Computed values

When PbTiO3 in Amm2 is calculated with PBE, the calculated band gap is 2.15 eV. When FeSi-type chromium monosilicide (+3% (001) biaxial strain) is calculated with PBE, the calculated band gap is 0.00 eV. In the lab, unstrained CrSi (P213) shows a band gap of 0 eV (metallic, no gap). When rock salt tin monotelluride in Fm-3m (under an applied pressure of 6 GPa) is calculated with HSE06 (remark: doubtful: the step to a band edge, which was taken from another method's bands, may not hold here), the calculated band gap is 0.00 eV. When SnTe (rock-salt, Fm-3m) at ambient pressure is measured, the band gap is 0.3 eV (0 K, direct). We ran PBE on NbW2MoSi8 in P2/m (+0.5% (010) biaxial strain) and found that its calculated band gap is 0.00 eV. We ran PBEsol on MoV3Se8 in C2/m (-0.8% biaxial strain in the (001) plane) and found that its calculated band gap is 0.00 eV. When BNO4 in I-4 is calculated with PBEsol (remark: doubtful), the calculated band gap is 6.39 eV. We ran HSE06@PBE on In4Ga2P5As in Pm (-1% (100) biaxial strain) and found that its calculated band gap is 1.03 eV. We ran PBE0@PBE on Al2PAs in R3m (-2.4% (11-20) biaxial strain) and found that its calculated band gap is 2.35 eV. We ran PBE+SOC on SiC (carborundum) in P3m1 and found that its calculated band gap is 0.00 eV. Experimentally, SiC (6H, P63mc) has a band gap of 3.02 eV. We ran rev-vdW-DF2 on WSeTe in Cmc21 and found that its calculated band gap is 0.78 eV. We ran HSE06@PBE on Al3GaSb2As2 in Fmm2 (+1.6% (001) biaxial strain) and found that its calculated band gap is 1.02 eV. We ran SCAN on BaSrCrBiSe6 in F-43m and found that its calculated band gap is 0.00 eV. We ran HSE06@PBE on Si2GeO6 in C222 (+1.2% (100) biaxial strain) and found that its calculated band gap is 6.23 eV. We ran r2SCAN on half-Heusler TiNiSi (-1.2% (110) biaxial strain) and found that its calculated band gap is 0.82 eV. When TiSiO4 (titanium orthosilicate) in P-6m2 is calculated with B3LYP, the calculated band gap is 5.68 eV. When TiZr2O6 in I4/mmm is calculated with PBEsol, the calculated band gap is 1.46 eV.